crystal & case & functional & remark & result \\
\hline
In-Zn-O in the amorphous phase (In:Zn at. ratio 1:1) & O atom (of a hydroxyl; neighbours In at 2.11 Å (which has 5 O), In at 2.28 Å (5 O), In at 2.36 Å (5 O); H at 1.009 Å; 1.01 Å from the defect) at an O vacancy holding two H (charge +2; as one H on metal and a hydroxyl; the missing O was bonded to 3 In; nearest metals In at 1.9 Å, In at 2.3 Å, In at 2.7 Å, Zn at 3.3 Å and Zn at 3.4 Å) & r2SCAN ΔSCF & a learned potential made the glass; includes a lasting rearrangement of the glass; without the cell's charged background, about 0.2 eV higher per unit of positive charge & core-level O 1s binding-energy shift (relative to its element's mean in the defect-free film) 1.58 eV \\
HfO2 on Ge(001) & O atom (bonded to 1 P at 1.69 Å, 1 Ge at 1.93 Å and 1 Hf at 2.30 Å; bonded to the added P; 0.1 Å into the amorphous HfO2 from the interface) at a Ge dangling bond (backed by two Ge and one O) with P in place of the Ge (charge 0; 0.3 Å into the Ge from the interface) in a stack & HSE06 ΔSCF & atoms' shifts narrowly missed their lab check; one small model of the interface; includes a wider rearrangement of the stack & core-level O 1s binding-energy shift (relative to the mean line inside the amorphous HfO2 without the defect) 2.41 eV \\
amorphous HfO2 between TiN(001) electrodes & O atom (bonded to 3 Hf at 2.01 to 2.20 Å; 3.1 Å from the defect's centre; 4.3 Å into the amorphous HfO2 from the electrode's outer plane) at interstitial N (2.2 Å into the amorphous HfO2 from the electrode's outer plane) in a stack & LAK ΔSCF on r2SCAN geometries & atoms' shifts narrowly missed their lab check; one small model of the interface; the stack has a lower, rebuilt form; includes a wider rearrangement of the stack; the shift's zero is unsure by a few tenths of an eV & core-level O 1s binding-energy shift (relative to the mean line 3 to 5.5 Å from the metal in the amorphous HfO2 without the defect) -0.96 eV \\
a-SiO2/a-InGaZnO4 stack & O atom (bonded to 1 Ga at 1.84 Å, 1 Zn at 2.16 Å and 2 In at 2.22 to 2.44 Å; 2.8 Å from the defect's centre; 3.8 Å into the amorphous InGaZnO4 from the interface) at interstitial O (charge -2; 3.6 Å into the amorphous InGaZnO4 from the interface) in a stack & r2SCAN ΔSCF on HSE06 geometries & atoms' shifts narrowly missed their lab check; one small model of the interface; includes a wider rearrangement of the stack & core-level O 1s binding-energy shift (relative to the mean line inside the amorphous InGaZnO4 without the defect) -0.47 eV \\
amorphous In-Ga-Zn-O (In:Ga:Zn = 1:2:1) & O atom (neighbours Ga at 1.93 Å (which has 4 O), Ga at 1.93 Å (4 O), Zn at 1.99 Å (4 O), Zn at 2.20 Å (4 O); 2.36 Å from the defect) at an O vacancy (charge +2; the missing O was bonded to 1 In, 2 Ga and 1 Zn; nearest metals In at 2.2 Å, Ga at 2.3 Å, Ga at 2.3 Å, Zn at 2.4 Å and Ga at 3.2 Å) & LAK ΔSCF on r2SCAN geometries & not checked against measurements; a learned potential made the glass; includes a lasting rearrangement of the glass; without the cell's charged background, about 0.2 eV higher per unit of positive charge & core-level O 1s binding-energy shift (relative to its element's mean in the defect-free film) 1.46 eV \\
a-HfO2/a-SiO2 stack & O atom (bonded to 1 H at 0.97 Å and 3 Hf at 2.18 to 2.33 Å; bonded to the added H; 3.2 Å into the amorphous HfO2 from the interface) at interstitial H (charge +1; 4.0 Å into the amorphous HfO2 from the interface) in a stack & r2SCAN ΔSCF on HSE06 geometries & atoms' shifts narrowly missed their lab check; one small model of the interface; includes a wider rearrangement of the stack & core-level O 1s binding-energy shift (relative to the same atom without the defect) 2.32 eV \\
In-Ga-O in the amorphous phase (In:Ga at. ratio 2:1) & O atom (neighbours In at 2.02 Å (which has 5 O), In at 2.05 Å (5 O), In at 2.19 Å (6 O); 2.14 Å from the defect) at an O vacancy (charge +2; the missing O was bonded to 4 In; nearest metals In at 2.3 Å, In at 2.3 Å, In at 2.5 Å, In at 2.7 Å and Ga at 3.8 Å) & LAK ΔSCF on r2SCAN geometries & not checked against measurements; a learned potential made the glass; without the cell's charged background, about 0.2 eV higher per unit of positive charge & core-level O 1s binding-energy shift (relative to its element's mean in the defect-free film) -0.37 eV \\
a-Al2O3/a-InGa3Zn2O8 stack & O atom (bonded to 4 Al at 1.80 to 2.07 Å; 4.6 Å into the amorphous Al2O3 from the interface) in a stack & PBEsol ΔSCF on HSE06 geometries & atoms' shifts narrowly missed their lab check; one small model of the interface & core-level O 1s binding-energy shift (relative to the mean line inside the amorphous Al2O3) 0.44 eV; initial-state part of the O 1s shift (relative to the mean line inside the amorphous Al2O3) 0.43 eV; final-state (screening) part of the O 1s shift (relative to the mean line inside the amorphous Al2O3) 0.01 eV \\